First-principles data

* AlAs (space group F-43m) doped with 6.8×10²⁰ cm⁻³ Ge occupying 3.12% of the Al sublattice, periodic dopants in charge state q = 0, undoped lattice parameters from r2SCAN: r2SCAN meta-GGA (remark: not checked against measurements) average relative lattice constant change expected on relaxing the supercell 0.115 %, doping-induced linear strain coefficient β (ε = βN) 1.68 Å3, theoretical ΔE$_{g}$ from dopant-induced strain only 0.005 eV
* ZnSe (space group F-43m) doped with 6.9×10²⁰ cm⁻³ Na occupying 3.12% of the Zn sublattice, periodic dopants in charge state q = 0, undoped lattice parameters from r2SCAN: r2SCAN meta-GGA (remark: not checked against measurements) average relative lattice constant change expected on relaxing the supercell 0.289 %, doping-induced linear strain coefficient β (ε = βN) 4.20 Å3, theoretical ΔE$_{g}$ from dopant-induced strain only -0.037 eV
* BP (space group F-43m) doped with Ge to 1.3×10²¹ cm⁻³ (3.12% substitution of P), periodic dopants in charge state q = 0, undoped lattice parameters from r2SCAN: r2SCAN meta-GGA (remark: not checked against measurements) average relative lattice constant change expected on relaxing the supercell 0.158 %, doping-induced linear strain coefficient β (ε = βN) 1.18 Å3, theoretical ΔE$_{g}$ from dopant-induced strain only 0.007 eV
* cubic BN (F-43m) doped with Cd on 1.56% of the B sites (1.3×10²¹ cm⁻³), periodic dopants in charge state q = 0, undoped lattice parameters from r2SCAN: r2SCAN meta-GGA (remark: not checked against measurements) average relative lattice constant change expected on relaxing the supercell 0.697 %, doping-induced linear strain coefficient β (ε = βN) 5.25 Å3, theoretical ΔE$_{g}$ from dopant-induced strain only -0.027 eV